{"formula": "hydroxylated m-HfO2(-111) slab with 2.3 singly coordinated and 2.3 bridge-bonded OH groups per nm² of surface", "case": "O atom (in C2F3O2; bonded to C, and to Hf of the surface; one of 2 alike) of the adsorbed product of the step OH* + CF3COOH → O2CCF3* + H2O, surface coverage 0.76 nm⁻²", "xc": "HSE06 ΔSCF on r2SCAN+rVV10 geometries", "remark": "its lab check passed, but had no case like this; the product may have lower forms", "oxygen 1s ionisation energy referred to the adsorbate-free surface's vacuum level after calibration against a single measured line [eV]": 537.64, "O 1s BE shift from the substrate signal [eV]": 2.44}
{"formula": "amorphous SiO2 surface with OH at an areal density of 4.1 nm⁻²", "case": "O atom (in a molecule with no bond to the surface; bonded to C and Si; accepting an H bond from O) of intact adsorbed SiMe3(OEt), surface coverage 0.69 nm⁻²", "xc": "HSE06 ΔSCF on r2SCAN+rVV10 geometries", "remark": "its lab check passed, but had no case like this; one small patch, and a learned potential made the glass; the surface is metastable, as it has a lower form", "oxygen 1s ionisation energy referred to the adsorbate-free surface's vacuum level after calibration against a single measured line [eV]": 537.53, "O 1s BE shift from the substrate signal [eV]": -0.64}
{"formula": "(0001)-oriented α-Al2O3 with its surface hydroxylated to 15.3 bridging OH per nm²", "case": "surface O atom (bonded to H and 2 Al, and to Al of the adsorbate; donating 2 H bonds to O; 0.2 Å above the adsorbate-free surface's top heavy atom) beside the adsorbed product of the step O-H* + AlMe3 → O-AlMe2* + CH4, surface coverage 0.73 nm⁻²", "xc": "r2SCAN ΔSCF on r2SCAN+rVV10 geometries", "remark": "its lab check passed, but had no case like this; the product may have lower forms", "oxygen 1s ionisation energy referred to the adsorbate-free surface's vacuum level after calibration against a single measured line [eV]": 536.11, "O 1s BE shift from the substrate signal [eV]": 1.87, "initial-state contribution to the substrate-referenced oxygen 1s binding-energy shift [eV]": 1.33, "relaxation contribution to the O 1s chemical shift with respect to the substrate peak [eV]": 0.54}
{"formula": "pristine surface of amorphous InGaZnO4", "case": "surface O atom (bonded to 2 Si of the adsorbate; 0.7 Å above the adsorbate-free surface's top heavy atom) beside reacted Si2H6 (split into H3OSi (with O from the slab, with no bond to the surface) and SiH3 (on O)), surface coverage 0.86 nm⁻²", "xc": "r2SCAN ΔSCF on r2SCAN+rVV10 geometries", "remark": "its lab check passed, but had no case like this; one small patch, and a learned potential made the glass; other products may be lower", "oxygen 1s ionisation energy referred to the adsorbate-free surface's vacuum level after calibration against a single measured line [eV]": 537.60, "O 1s BE shift from the substrate signal [eV]": 1.56, "initial-state contribution to the substrate-referenced oxygen 1s binding-energy shift [eV]": 0.08, "relaxation contribution to the O 1s chemical shift with respect to the substrate peak [eV]": 1.48}